A (100) slab of VNbO4 (vanadium niobium oxide) [Cmm2] (film 9.9 angstroms in thickness) was studied in PBEsol, where its computed VBM–CBM gap equals 0.0 eV.